Calculated properties

We ran transition-state theory on r2SCAN+rVV10 (no better than guessing on published processes) on the initial uptake of dichlorobis(cyclopentadienyl)hafnium with no inhibitor on Cu(111) (clean) vs. a-HfO$_{2}$ (6.7 OH nm⁻²) (precursor at 10 Pa) (remark: this method missed its lab check on sticking probabilities; first steps on ideal surfaces, not a film's selectivity; one patch of a glass that a learned potential made; the limits are for a further step that takes 1 s or no time; this approach missed its lab check on selectivity; uptake on Cu(111) may be too high) and found that its lower bound on the base-10 logarithm of the uptake rate on Cu(111) relative to HfO$_{2}$ at 150 °C is -3.1, its lower bound on the base-10 logarithm of the uptake rate on Cu(111) relative to HfO$_{2}$ at 250 °C is -5.2, its lower bound on the base-10 logarithm of the uptake rate on Cu(111) relative to HfO$_{2}$ at 350 °C is -4.9, its upper limit of the log10 uptake-rate ratio Cu(111)/HfO$_{2}$ at 150 °C is 0.0, its upper limit of the log10 uptake-rate ratio Cu(111)/HfO$_{2}$ at 250 °C is 0.1 and its upper limit of the log10 uptake-rate ratio Cu(111)/HfO$_{2}$ at 350 °C is 0.2.
We ran PBE0-D3(BJ)/SMD//B3LYP-D4 on HF-mediated Si–N bond breaking with H$_{3}$O⁺ participation in the SiF$_{3}$-NH$_{2}$ cluster model of SiN_x in aqueous media (3 further explicit waters, etchant at 1 mol/L, its parts already together, an alternative to the lowest path found, associative path) (remark: this method missed its lab check; ωB97M-V's Si-N barriers are far below those from measured etch rates) and found that its Gibbs free energy barrier at 25 °C (largest rise from the reactants or any preceding minimum) is 75.3 kJ/mol.
We ran ωB97M-V//r2SCAN+rVV10 on the etch step *Ga + *OH + HF(g) + NH3(g) → *Ga-F + H2O(g) + NH3(g) (HF turning OH into H2O, with NH3 as the proton's relay, with its F going to Ga) on amorphous InGaZnO$_{4}$ surface with an OH density of 6.9 nm⁻² (1.16 nm² cell) (remark: not checked against measurements; one patch of a glass that a learned potential made; the product is barely a minimum; the surface is metastable, as it has a lower form) and found that its energy of the adsorbed products relative to the separated reactants, before desorption is -1.60 eV and its desorption energy of the two gaseous products together is 1.26 eV.
When SiHMe3 adsorbed on a free monolayer of MoS2 (coverage 0.72 per nm², intact) is calculated with rev-vdW-DF2//r2SCAN+rVV10 (remark: not checked against measurements), the adsorption energy E$_{ads}$ (negative = exothermic) is -0.33 eV.